First-principles data

According to transition-state theory on rev-vdW-DF2//r²SCAN+rVV10, the reaction OH* + PhCOOH → C7H5O2* + H2O (PhCOOH = benzoic acid) on methyl-terminated amorphous SiO2 with residual OH (2.8 Si-CH3 and 1.4 OH per nm²), a model of SiOCH (10 Pa gas pressure, 1.45 nm² cell) (remark: not checked against measurements; one patch of a glass that a learned potential made; the slab may have a lower form) has an Arrhenius-form activation energy for release of the gaseous product from the surface at 250 °C of 0.35 eV and a base-10 logarithm of the product desorption rate constant in s⁻¹ at 250 °C of 11.2. According to transition-state theory on optB88-vdW//r²SCAN+rVV10, the reaction Mo(C6H6)2 → Mo(C6H6)* + C6H6 on amorphous HfO2 with 6.7 OH/nm² (10 Pa gas pressure, 1.19 nm² cell) (remark: not checked against measurements; one patch of a glass that a learned potential made) has an Arrhenius-form activation energy for release of the gaseous product from the surface at 250 °C of 0.50 eV and a base-10 logarithm of the product desorption rate constant in s⁻¹ at 250 °C of 10.2. At the transition-state theory on r²SCAN+rVV10 level, the reaction C5H9O2* + H2 → tBuCOOH + H* at a full inhibitor layer of pivalic acid (bound by tBuCOOH + OH* → C5H9O2* + H2O; 3.6 per nm²) on amorphous Al2O3 with 7.2 OH/nm² (10 Pa gas pressure, 1.11 nm² cell) (remark: this method missed its lab check on layers' densities and losses; one patch of a glass that a learned potential made; the slab has a lower form) shows an Arrhenius-form activation energy for release of the gaseous product from the surface at 250 °C of 1.24 eV, a log10(ν_des / s⁻¹) of the gaseous product at 250 °C of 19.3 and a base-10 logarithm of the product desorption rate constant in s⁻¹ at 250 °C of 7.3. At the transition-state theory on ωB97M-V//r²SCAN+rVV10 level, the reaction C4H12NOSi* + H2 → C4H13NOSi + H* at a full inhibitor layer of bis(dimethylamino)dimethylsilane (bound by SiMe2(NMe2)2 + H* → SiC4H12N* + C2H7N; 2.3 per nm²) on hydroxylated m-ZrO2(-111), bridging OH coverage 4.5 nm⁻² (10 Pa gas pressure, 1.33 nm² cell) (remark: r2SCAN+rVV10 missed its lab check on layers' densities and losses; other bonds change too; with estimated vibrations) shows an Arrhenius-form activation energy for release of the gaseous product from the surface at 250 °C of 1.27 eV and a base-10 logarithm of the product desorption rate constant in s⁻¹ at 250 °C of 9.0. At the transition-state theory on optB88-vdW//r²SCAN+rVV10 level, the reaction O-H* + Ru(EtCp)(dmpd) → O-Ru(EtCp)* + Hdmpd (Ru(EtCp)(dmpd) = (2,4-dimethylpentadienyl)(ethylcyclopentadienyl)ruthenium) on amorphous TiO2 with 4.1 OH per nm² (1.46 nm² cell, gas at 10 Pa) (remark: not checked against measurements; one patch of a glass that a learned potential made) shows an Arrhenius-form activation energy for release of the gaseous product from the surface at 250 °C of 1.78 eV and a base-10 logarithm of the product desorption rate constant in s⁻¹ at 250 °C of 3.1. According to transition-state theory on HSE06-D3(BJ)//r²SCAN+rVV10, the reaction O-H* + Ru(acac)2(CO)2 → O-Ru(acac)(CO)2* + Hacac (Ru(acac)2(CO)2 = bis(acetylacetonato)dicarbonylruthenium) on β-Si3N4(0001) with 6.0 OH/nm² and 6.0 NH/nm² (10 Pa gas pressure, 1.50 nm² cell) (remark: not checked against measurements; the slab has a lower form) has an Arrhenius-form activation energy for release of the gaseous product from the surface at 250 °C of 0.69 eV and a base-10 logarithm of the product desorption rate constant in s⁻¹ at 250 °C of 12.8. At the transition-state theory on ωB97M-V//r²SCAN+rVV10 level, the reaction N-H* + SiMe2(NMe2)2 → N-SiMe2(NMe2)* + HNMe2 (SiMe2(NMe2)2 = bis(dimethylamino)dimethylsilane) on AlN(0001) slab in which three of every four top aluminum atoms carry NH2 and the fourth carries NH3 (10 Pa gas pressure, 1.00 nm² cell) (remark: not checked against measurements; includes a surface proton's move; the polar slab has an unscreened field) shows an Arrhenius-form activation energy for release of the gaseous product from the surface at 250 °C of 0.42 eV and a base-10 logarithm of the product desorption rate constant in s⁻¹ at 250 °C of 11.8. At the transition-state theory on rev-vdW-DF2//r²SCAN+rVV10 level, the reaction CHO2* → H* + CO2 at a full inhibitor layer of HCOOH (bound by HCOOH → CHO2* + ½ H2; 7.4 per nm²) on pristine W(110) (1.48 nm² of surface per supercell) (remark: r2SCAN+rVV10 missed its lab check on layers' densities and losses) shows an Arrhenius-form activation energy for release of the gaseous product from the surface at 250 °C of 1.25 eV and a base-10 logarithm of the product desorption rate constant in s⁻¹ at 250 °C of 5.1. According to transition-state theory on HSE06-D3(BJ)//r²SCAN+rVV10, the reaction [C4H12NSi]H* + Hf(NMe2)4 → [C4H12NSi]Hf(NMe2)3* + HNMe2 (Hf(NMe2)4 = tetrakis(dimethylamido)hafnium) at a full inhibitor layer of bis(dimethylamino)dimethylsilane (bound by SiMe2(NMe2)2 + 2 H* → SiC4H13N* + C2H7N; 2.0 per nm²) on amorphous WO3 with an OH density of 4.1 nm⁻², as a model of native W oxide (10 Pa gas pressure, 1.46 nm² cell) (remark: not checked against measurements; one patch of a glass that a learned potential made; other bonds change too; the reference layer relaxed to a lower form; with estimated vibrations) has an Arrhenius-form activation energy for release of the gaseous product from the surface at 250 °C of 0.74 eV and a base-10 logarithm of the product desorption rate constant in s⁻¹ at 250 °C of 10.0. According to transition-state theory on HSE06-D3(BJ)//r²SCAN+rVV10, the reaction O-H* + MoOCl4 → O-MoOCl3* + HCl on amorphous Si2N2O substrate exposing 1.7 NH2, 3.4 OH and 3.4 NH sites per square nanometer (10 Pa gas pressure, 1.18 nm² cell) (remark: not checked against measurements; its edge-sharing tetrahedra may be unusually reactive; one patch of a glass that a learned potential made; the adsorbed by-product has given its proton to another atom; the slab has a lower form) has an Arrhenius-form activation energy for release of the gaseous product from the surface at 250 °C of 0.54 eV and a base-10 logarithm of the product desorption rate constant in s⁻¹ at 250 °C of 11.5. At the transition-state theory on HSE06-D3(BJ)//r²SCAN+rVV10 level, the reaction O-H* + Hf(NMe2)4 → O-Hf(NMe2)3* + HNMe2 (Hf(NMe2)4 = tetrakis(dimethylamido)hafnium) at a full inhibitor layer of (dimethylamino)trimethylsilane (bound by SiMe3(NMe2) + H* → SiC3H9* + C2H7N; 2.7 per nm²) on a-MoO3 with 4.1 OH/nm² (Mo native oxide model) (10 Pa gas pressure, 1.46 nm² cell) (remark: not checked against measurements; a surface atom is drawn up, over an unknown barrier; its electronic state is in doubt; may be too low, as electrons probably enter the slab's coarsely sampled conduction band; one patch of a glass that a learned potential made; with estimated vibrations) shows an Arrhenius-form activation energy for release of the gaseous product from the surface at 250 °C of 0.60 eV and a base-10 logarithm of the product desorption rate constant in s⁻¹ at 250 °C of 13.0.